formula & case & functional & remark & result \\
\hline
otherwise H-covered Si0.5Ge0.5(001)-2×1, strained to the lattice of Si (−2.0%) & reaction Ge2H6(g) → GeH3* + GeH3* (dissociative adsorption; GeH3 goes to the Si atom and GeH3 to the Ge atom) at the two atoms of one dimer (bare Si and bare Ge), 2.36 nm² cell & RPBE//r2SCAN+rVV10 & r2SCAN+rVV10 missed its lab check on barriers; a lower path may exist; one random arrangement of the alloy; other bonds change too; the product isn't quite the equation's & reverse barrier 0.93 eV \\
Si dangling bond back-bonded to three C atoms near the SiO2/4H-SiC(11-20) interface & 0.8 Å into the 4H-SiC from interface 2, total charge +1, reaction: Si-H → bare Si + H in a nearby bond & r²SCAN & one path at one site in one model; the same calculation in HSE06 missed its lab check & reverse barrier 0.33 eV \\
Si(100)-(2×1), with one OH and one H on each dimer, and every OH on the same side of the row & etch step (*Si)2(*SiH)Si(OH) + HF(g) + HF(g) → (*Si)2(*SiH)SiF + HF(g) + H2O(g) (HF replacing OH, with a second HF as the proton's relay), 1.18 nm² cell & ωB97M-V//r2SCAN+rVV10 & r2SCAN+rVV10 missed its lab check on barriers; a barrierless path may exist; a higher saddle may lie on the way; the saddle covers only a later part of the step; the saddle covers only part of the step & reverse barrier (from the adsorbed products) 0.58 eV \\
(0001) surface of titanium carrying 5.1 Cl per nm² on the terrace & etch step *TiCl2 + *Cl → TiCl3(g) (the Ti is an adatom, and takes Cl from the terrace), 1.19 nm² supercell & rev-vdW-DF2//r2SCAN+rVV10 & not checked against measurements; a higher saddle may lie on the way; its electronic state is in doubt; r2SCAN+rVV10's magnetism here may be an artefact; the product is barely a minimum & reverse barrier (from the adsorbed products) 0.01 eV \\
clean (100) surface of TiN & etch step *NH2 + *NH → *N + NH3(g) (NH3 forming from NH2 and a neighbouring NH; once the site has reacted with 3 HCl), 1.16 nm² supercell & rev-vdW-DF2//r2SCAN+rVV10 & not checked against measurements; a higher saddle may lie on the way; its electronic state is in doubt; the initial surface may have a lower form; the saddle covers only a later part of the step; the saddle covers only part of the step & reverse barrier (from the adsorbed products) 1.49 eV \\
(110) surface of tantalum carrying 4.9 Cl per nm² on the terrace & etch step *TaCl3 + *Cl → TaCl4(g) (the Ta is an adatom, and takes Cl from the terrace), 1.23 nm² supercell & rev-vdW-DF2//r2SCAN+rVV10 & not checked against measurements; a higher saddle may lie on the way; the product is barely a minimum & reverse barrier (from the adsorbed products) 0.01 eV \\
hydroxylated monoclinic HfO2(-111), with 2.3 terminal OH and 2.3 bridging OH per nm² & reaction O-H* + SiMe2(NMe2)2 → O-SiMe2(NMe2)* + HNMe2 (first ligand exchange), 1.31 nm² cell & HSE06-D3(BJ)//r2SCAN+rVV10 & r2SCAN+rVV10 missed its lab check on barriers; a higher saddle may lie on the way; a lower path may exist; other bonds change too; the barrier may be largely the molecule's release from another site & reverse barrier (from the adsorbed products) 1.42 eV \\
an O vacancy near the interface of HfO2/SiO2 on Si(001) & 0.3 Å into the Si from interface 1, the upper (001) face of Si against SiO2, total charge +1, reaction: Si-H-Si → Si-Si + H on a nearby anion & HSE06 & one path at one site in one model; the products have a lower arrangement; not checked against measurements & reverse barrier 1.45 eV; reaction energy (final less initial state) 0.72 eV \\
hydroxylated α-Al2O3(0001) slab bearing 15.3 bridge-bonded OH per nm² & etch step *Al + *OH + HCl(g) + H2O(g) → *Al-Cl + H2O(g) + H2O(g) (HCl turning OH into H2O, with H2O as the proton's relay), 1.37 nm² supercell & ωB97M-V//r2SCAN+rVV10 & not checked against measurements; a barrierless path may exist; a higher saddle may lie on the way; a lower path may exist; the saddle covers only a later part of the step; the saddle covers only part of the step; the saddle may be that of another motion & reverse barrier (from the adsorbed products) 0.55 eV \\
regular Si-O bond near the interface of SiO2 on Si0.75Ge0.25(001) strained to Si & 0.6 Å into the Si0.75Ge0.25 from interface 1, total charge 0, reaction: Si-O + H2 → Si-H + H-O & r²SCAN & one path at one site in one model; not checked against measurements & reverse barrier 0.60 eV \\
O-vacancy defect near the interface of an amorphous Al2O3 film on amorphous InGa3Zn2O8 & 5.1 Å into the amorphous Al2O3 from interface 2, total charge 0, reaction: the O vacancy + H2 → 2 H on its cations & r²SCAN & one path at one site in one model; not checked against measurements & reverse barrier 1.70 eV \\
H-terminated Si(001)-(2×1) except at the reaction site & reaction Ge2H6(g) → GeH3* + GeH3* (dissociative adsorption; GeH3 goes to the Si atom and GeH3 to the C atom) at the two atoms of one dimer (bare Si and bare C), 2.36 nm² supercell & r2SCAN+rVV10 & this method missed its lab check on barriers; other bonds change too; the product isn't quite the equation's & reverse barrier 1.14 eV \\
O-vacancy defect near the interface of an amorphous Al2O3 film on amorphous In3GaZn2O8 & 2.2 Å into the amorphous Al2O3 from interface 1, total charge +2, reaction: H in the O vacancy + H on a nearby anion → the vacancy + H2 & r²SCAN & one path at one site in one model; not checked against measurements & reverse barrier 0.14 eV \\
hydroxylated TiO2(001) (anatase), 4.7 terminal OH nm⁻² & etch step *Ti + *OH + HCl(g) + H2O(g) → *Ti-Cl + H2O(g) + H2O(g) (HCl turning OH into H2O, with H2O as the proton's relay), 1.28 nm² supercell & RPBE//r2SCAN+rVV10 & not checked against measurements; a barrierless path may exist; a higher saddle may lie on the way; the saddle covers only a later part of the step; the saddle covers only part of the step & reverse barrier (from the adsorbed products) 0.34 eV \\
a Si dangling bond (backed by three C) near the interface of Al2O3 on 4H-SiC(0001) & 0.8 Å into the 4H-SiC from interface 1, the Si face, (0001), of 4H-SiC against Al2O3, total charge +1, reaction: Si-H + H in a bond of the channel → bare Si + H2 & r²SCAN & one path at one site in one model; an end point may not be fully relaxed; more than one step, with one saddle converged; the path dips below its end; the same calculation in HSE06 missed its lab check & reverse barrier 0.50 eV \\
Ge DB backed by three Ge atoms near the Ge(001)/Al2O3 interface & 0.7 Å into the Ge from interface 1, the upper (001) face of Ge against Al2O3, total charge +1, reaction: among the atoms of Ge-H + H in a bond of the channel, a step that breaks Ge-Ge, Ge-H, Ge-O and Ge-H and forms Ge-Ge, Ge-O and O-H & HSE06 & one path at one site in one model; a more direct path may be much lower; an end point may not be fully relaxed; more than one step, with one saddle converged; the path dips below its end; not checked against measurements & reverse barrier 1.85 eV \\
an O vacancy near the interface of amorphous SiO2 on amorphous InGaZnO4 (model 2) & 0.4 Å into the amorphous SiO2 from interface 1, total charge +2, reaction: H in the O vacancy + H on a nearby anion → the vacancy + H2 & r²SCAN & one path at one site in one model; the end is hardly a minimum; no saddle lies above both ends; not checked against measurements & reverse barrier 0.00 eV \\
O-vacancy defect near the interface of an amorphous HfO2 film on amorphous SiO2 & 0.3 Å into the amorphous HfO2 from interface 1, total charge 0, reaction: the O vacancy + H2 → 2 H on its cations & r²SCAN & one path at one site in one model; the H2 is bound to the site; not checked against measurements & reverse barrier 1.37 eV \\
N3≡Ga• dangling bond near the Si3N4/GaN polar-face interfaces & 0.6 Å into the GaN from interface 1, the Ga face, (0001), of GaN against Si3N4, total charge 0, reaction: Ga-H + H′2 → Ga-H′ + HH′ & r2SCAN+rVV10 & one path at one site in one model; the H2 is bound to the site; the end is hardly a minimum; not checked against measurements & reverse barrier 0.00 eV; reaction energy (final less initial state) 0.72 eV \\
a Si dangling bond (backed by two Si and one Ge) near the interface of HfO2/SiO2 on Si0.75Ge0.25(001) strained to Si & 0.4 Å into the Si0.75Ge0.25 from interface 1, the upper (001) face of Si0.75Ge0.25 against SiO2, total charge +1, reaction: Si-H + H in a bond of the channel → bare Si + H2 & HSE06 & one path at one site in one model; this method missed its lab check & reverse barrier 0.57 eV \\
O₂Ge≡Ge• centre near the GeO2/Ge(001) interface, model 2 & 1.1 Å into the amorphous GeO2 from interface 1, total charge 0, reaction: Ge• + H2 → Ge-H + H & RPBE & one path at one site in one model; the products have a lower arrangement; not checked against measurements & reverse barrier 0.04 eV; reaction energy (final less initial state) 1.51 eV \\
single-silanol-terminated (101) surface of α-cristobalite SiO2 with a hydroxyl density of 4.9 nm⁻² & etch step (*O)TiF3 + HF(g) + H2O(g) → *OH + H2O(g) + TiF4(g) (HF breaking the last Ti-O back bond, with H2O as the proton's relay; once the site has reacted with 2 HF; Ti in place of the reacting Si atom; the site also has a dative bond to *OH), cell area 1.63 nm² & HSE06-D3(BJ)//r2SCAN+rVV10 with a ωB97M-V cluster correction & r2SCAN+rVV10 missed its lab check on barriers; a higher saddle may lie on the way; the saddle covers only a later part of the step; the saddle covers only part of the step & reverse barrier (from the adsorbed products) 0.71 eV \\
otherwise clean Ge(001)-2×1 with one C atom as the first atom's dimer partner & reaction Cl* + H* → HCl(g) (recombinative desorption) at neighbouring atoms of two dimers in one row (Ge-Cl and Ge-H), 2.56 nm² supercell & rev-vdW-DF2//r2SCAN+rVV10 & r2SCAN+rVV10 missed its lab check on barriers & reverse barrier (from the adsorbed products) 0.21 eV \\
Ga dangling-bond centre with two As and one O neighbours near the interface of Al2O3 and cation-terminated In0.5Ga0.5As(001) & 0.5 Å into the In0.5Ga0.5As from interface 2, the lower cation-terminated (001) face of In0.5Ga0.5As against Al2O3, total charge 0, reaction: Ga• + H2 → Ga-H + H & r2SCAN+rVV10 & one path at one site in one model; the released atom ends up bonded, not free; the end is hardly a minimum; not checked against measurements & reverse barrier 0.02 eV \\